Simulation summary

Compound & Symmetry & Case & Theory & Remark & Result \\
\hline
P21/c-phase HfO$_{2}$ with 3.12% of cation sites Al, 3.12% of cation sites Y and 1.56% of O sites vacant to compensate charge & - & stress-free, Hf$_{30}$AlYO$_{63}$ SQS supercell, one configuration & HSE06 on r2SCAN+rVV10 geometries & not checked against measurements & theoretical E$_{gap}$ (counting any defect levels) 5.55 eV \\
initially bare tetragonal SrTiO3(001), TiO2-ended, after adsorbing 7.4 HCl per nm² & - & 1.21 nm² cell & r2SCAN+rVV10 & a rebuilt layer, which a real surface needn't reach; from a provisional projection & initial mean ICOHP of the Sr–O back bonds that survive modification, for surface Sr that ends up lifted and bonded to 4 added Cl -0.63 eV; mean post-modification ICOHP of the unbroken back bonds to oxygen for a lifted surface strontium atom bonded to 4 of the added chlorine atoms -0.43 eV \\
HfO$_{2}$ (monoclinic, P21/c) with anion-site fractions of 1.56% N and 1.56% H & - & Hf$_{32}$O$_{62}$NH supercell, cell shape and volume relaxed to zero stress & r²SCAN & not checked against measurements & pseudocubic lattice parameter, shortest axis 5.118 Å; intermediate-length cell edge in the pseudocubic setting 5.176 Å; longest pseudocubic lattice parameter 5.297 Å \\
2H-tungsten disulfide & P6$_{3}$/mmc & missing W atom, net magnetization 0 μB (q = 0), 1 μB (q = -1) & HSE & - & charge-state transition level (0/−) referenced to the VBM 0.23 eV; charge-state transition level (0/−) under the CBM 1.28 eV \\
pristine hexagonal La$_{2}$O$_{3}$(0001) & - & surface O atom (bonded to 4 La; 1.3 Å below the adsorbate-free surface's top heavy atom; one of 2 alike) beside reacted Si2Cl6 (split into Cl4Si2 (on La and O) and 2 × Cl (on La)), 0.83 nm⁻² coverage & PBEsol ΔSCF on r2SCAN+rVV10 geometries & its lab check passed, but had no case like this; other products may be lower; a little less sure, as it converged slowly & E$_{B}$(O 1s) (adsorbate-free surface E$_{vac}$ = 0, calibrated to one experimental line) 533.22 eV \\
bare Mo(100) & - & recoil ejection of Mo from the surface, kick 25° from the outward normal at a random open azimuth to the Mo atom, which has 9 Mo-Mo bonds to the surface and is outermost, 0.79 nm² cell at 0 K, one trajectory after a recoil of 8.699 eV & r2SCAN molecular dynamics & - & ΔE$_{pot}$ at 14.05 fs 1.19 eV; ΔE$_{pot}$ at 30.96 fs 2.46 eV; ΔE$_{pot}$ at 46.84 fs 3.34 eV; ΔE$_{pot}$ at 67.02 fs 4.13 eV; ΔE$_{pot}$ at 88.89 fs 4.73 eV; ΔE$_{pot}$ at 115.78 fs 5.24 eV \\
bixbyite indium(III) oxide & Ia$\bar{3}$ & N replacing O, charge +2, spin 1/2, about C1 symmetry, nucleus: In with 5 O at 2.09 to 2.19 Å, 3.45 Å from the atom with the most spin & r2SCAN on HSE06 geometries & the isotropic part lacks core polarization & isotropic hyperfine coupling constant a$_{iso}$ for ¹¹⁵In -16.4 MHz; axial hyperfine parameter b for indium-115 (with A∥ = a + 2b) 0.87 MHz \\
ordered Hf$_{0.5}$Zr$_{0.5}$O$_{2}$ & Pc & C-Mg pair (C$_\text{O}$–Mg$_\text{Hf}$), polar orthorhombic phase, Hf and Zr in alternate (001) planes, charge +1, spin 1/2, on the O site with 2 Hf and 1 Zr at a mean 2.11 Å, about C1 symmetry, nucleus: O with 1 C at 1.41 Å, 2 Zr at 2.17 to 2.34 Å and 1 Mg at 2.31 Å, 1.41 Å from the atom with the most spin & HSE & this charge is never the stable one & principal component of A(¹⁷O) with the smallest absolute value 1.47 MHz; principal component of A(¹⁷O) with the second-largest magnitude 2.86 MHz; oxygen-17 hyperfine interaction tensor eigenvalue farthest from zero -39.4 MHz; core correction A$_{1c}$ to the ¹⁷O Fermi-contact hyperfine coupling 9.90 MHz \\
O-deficient, Al-doped monoclinic ZrO$_{2}$ (P21/c), 12.5% of cation sites holding Al and 3.12% of O sites empty for charge neutrality & - & film constrained in plane to the (001) net of the polar phase, biaxially strained by 0%, own lowest-energy orientation, alloy modeled by one Zr$_{28}$Al$_{4}$O$_{62}$ SQS & GGA-PBEsol & not checked against measurements & orientationally averaged static dielectric constant, clamped cell 20.0; static κ normal to the film at fixed strain, long axis out-of-plane, 2-fold axis in-plane 17.1; ε$_{∞}$ (mean) 5.08; lowest principal static dielectric constant at constant strain 17.1; intermediate principal value of the clamped static dielectric tensor 21.2; maximum principal value of the clamped static dielectric tensor (constant strain) 21.7 \\
Ga-Zn-O in the amorphous phase (Ga:Zn at. ratio 5:1) & - & O atom (neighbours Ga at 1.86 Å (which has 4 O), Ga at 1.89 Å (5 O), Zn at 2.04 Å (4 O)), pristine structure from quench run 2, 1 eV line broadening, absolute energy scale set by the measured peak of ZnO & r2SCAN with a full core hole & such values missed their lab check; a learned potential made the glass & O K-edge onset energy (σ = 0.25 Mb) 532.49 eV; centre of gravity of the oxygen K-edge X-ray absorption spectrum over 528–548 eV 538.40 eV; energy of the 1st of 2 peaks in the oxygen K-edge X-ray absorption spectrum 534.1 eV; position of the 2nd of 2 oxygen K-edge absorption peaks 540.5 eV \\
3C-gallium phosphide & - & Cd-Mg pair (Cd$_\text{Ga}$–Mg$_\text{Ga}$), charge -1, spin 1/2, about Cs symmetry, nucleus: P with 4 Ga at 2.35 to 2.37 Å, 3.75 Å from the atom with the most spin, mean of 2 alike & DD-PBE0 on HSE06 geometries & the isotropic part lacks core polarization & A$_{iso}$(³¹P) 7.17 MHz; axial hyperfine parameter b of phosphorus-31 (with A∥ = a + 2b) 8.84 MHz \\
reaction Rh(EtCp)(cod)* → Rh(cod)* + (EtCp)* on Rh(111) precovered with 10.2 H per nm² & - & 1.57 nm² cell, cod: 1,5-cyclooctadiene & harmonic transition-state theory on r2SCAN+rVV10//rev-vdW-DF2 & the same calculation in rev-vdW-DF2 missed its lab check on clean surfaces' barriers; the path may rise further; any barrier to entering the layer is left out; only an estimate, as no saddle converged; the slab's lower magnetic state isn't used; may be too fast, as any rise to the separated fragments isn't counted & log10 of the reactive sticking probability at 300 °C, assuming no blocking by the layer 0.0 \\
4H-silicon carbide & - & Ag replacing Si, 4H polytype, charge 0, spin 3/2, on the hexagonal site of Si, about C3v symmetry, nucleus: C with 3 Si at 1.85 Å and 1 Ag at 2.15 Å, 2.15 Å from the atom with the most spin, mean of 4 alike & HSE & - & A(¹³C) principal value (smallest in magnitude) 2.04 MHz; middle principal component of the carbon-13 HFC tensor (ordered by magnitude) 2.25 MHz; largest-magnitude principal value of the ¹³C hyperfine tensor 41.2 MHz; part of the ¹³C hyperfine constant a$_{iso}$ due to core-electron spin polarization -16.5 MHz \\
monoclinic HfO2 & P21/c & C on O's site next to Sr on Hf's site, in its lowest form at each charge & HSE & the pair may not be bound; the supercell may bias an open shell's anisotropy; its two charges lie on unlike sites or axes; a charge isn't stable at this strain; not checked against measurements & thermodynamic transition level ε(-2/-3) relative to the valence band maximum under +2% biaxial strain in the (001) plane 3.732 eV \\
antipolar orthorhombic (Pbca) HfO$_{2}$ co-doped with 3.12 cat.% Sc and 3.12 cat.% V & - & stress-free, Hf$_{30}$ScVO$_{64}$ SQS supercell, one configuration & HSE06 on r2SCAN+rVV10 geometries & not checked against measurements & HOMO energy relative to the polar Pca2_1 phase, anion-aligned -0.16 eV; conduction band minimum relative to that of the polar Pca21 phase (aligned at the anions) -0.10 eV \\
YF$_{2}$(H$_{2}$O)-OY(OH)$_{2}$(H$_{2}$O)(aq) & - & before the bond indicated by the dash is attacked & B3LYP-D4/C-PCM & - & interatomic distance r(Y-O) for the bond to the departing group 2.232 Å \\
TiSi & Pnma & Mg on Si's site, rich limits set by the pure elements or spontaneous vacancies, ignoring other compounds & RPBE on r2SCAN geometries & not checked against measurements & Mg impurity formation energy in the Ti-rich limit, referenced to bulk Mg 1.06 eV; Mg impurity formation energy in the Si-rich limit, referenced to bulk Mg 2.54 eV \\
anatase titanium dioxide & I4$_{1}$/amd & Mg replacing Ti, net magnetization 1 μB (q = -1), 0 μB (q = -2) & DD-r2SCAN & one charge is never the lowest (negative U); such values missed their lab check & E$_{em}$^vert (e⁻ capture, initial q = -1) 1.22 eV \\
AlN (aluminum nitride) & P6$_{3}$mc & (11$\bar{2}$2) surface, wurtzite structure, 18.4 Å slab, relaxed in the 1×1 cell, a corrugated cut whose sides interlock by 0.31 Å, with Al outermost on one side and N on the other, on the side cut with N outermost, for the N atom 1.10 Å below the outermost atom & r²SCAN & may depend on the slab's thickness & outward relaxation relative to the bulk-terminated position -0.11 Å; lateral atomic relaxation from the bulk-truncated position 0.17 Å; Bader charge -2.07 e; shortest N-Al interatomic distance 1.807 Å; site-resolved magnetic moment 0.31 μ_B \\
gaseous NiCl2(SMe2) & - & name: dichloro(dimethyl sulfide)nickel & CCSD(T)//ωB97X-D3(BJ) & not checked against measurements & vertical ionization potential 9.55 eV; EA_vert 2.25 eV; adiabatic EA 2.33 eV; vertical detachment energy of the anion 2.51 eV \\
amorphous In-Ga-Zn oxide (In:Ga:Zn = 2:1:1) & - & In atom (bonded to 6 O at 2.05 to 2.53 Å), defect-free, quenched sample 8 & LAK on r2SCAN geometries & such values missed their lab check, which had only other elements; a learned potential made the glass & ¹¹⁵In quadrupole coupling C_Q (eQV_zz/h) 357 MHz \\
GaN(10$\bar{1}$0) passivated by one OH on each outermost Ga and one H on each outermost N, with 8.1 HCl per nm² adsorbed & - & surface unit cell of 0.99 nm² & RPBE//r2SCAN+rVV10 & a rebuilt layer, which a real surface needn't reach & shift of the vacuum level from the unmodified surface, relative to the potential deep in the slab 1.79 eV \\
extra Co atom in PSG with P:Si = 1:8 & - & net charge -1, Fermi energy at midgap, cell average over ground-state sites & r2SCAN+rVV10 on r2SCAN geometries & not checked against measurements; the glass is a bond-switching model & solution energy relative to bulk Co 3.71 eV; solution energy referenced to the isolated Co atom -1.18 eV \\
β-silicon nitride & P6$_{3}$/m & C-Hf pair (C$_\text{Si}$–Hf$_\text{Si}$), charge -3, spin 1/2, about C1 symmetry, nucleus: Si with 4 N at 1.70 to 1.74 Å, 2.6 Å from the atom with the most spin & r2SCAN on HSE06 geometries & the isotropic part lacks core polarization & isotropic hyperfine constant a(²⁹Si) -96.0 MHz; b(²⁹Si) (A∥ = a + 2b) -3.88 MHz \\